Computed values

r2SCAN molecular dynamics run on initially bare amorphous HfO2, then modified (added HCl: 7.5 per nm²), recoil ejection of HfCl4 from the surface, kick along the outward normal to the group HfCl4 as a whole with ligands that it shared with its neighbours, which has 2 Hf-Cl and 2 Cl-Hf bonds to the surface and whose Hf lies 2.09 Å below the highest atom, 1.19 nm² cell at 0 K, one trajectory after a recoil of 4.046 eV (remark: may be off, as the trajectory didn't conserve energy well; a learned potential made the glass) finished: z(34.3 fs) − z(0) for HfCl4 = 0.51 angstrom, z(74.8 fs) − z(0) for HfCl4 = 1.01 angstrom, z(125.8 fs) − z(0) for HfCl4 = 1.51 angstrom, z(188.8 fs) − z(0) for HfCl4 = 2.00 angstrom, z(272.8 fs) − z(0) for HfCl4 = 2.50 angstrom, z(397.3 fs) − z(0) for HfCl4 = 3.01 angstrom
DD-r2SCAN run on germanium-I, Al_Ge-V_Ge complex, in its lowest form at each charge finished: (-2/-3) defect level above the top of the valence band = 0.36 eV, ∂(ε(-2/-3) − E_VBM)/∂P = 11 meV/GPa, pressure derivative of the (-2/-3) level depth below the conduction-band minimum = 38 meV/GPa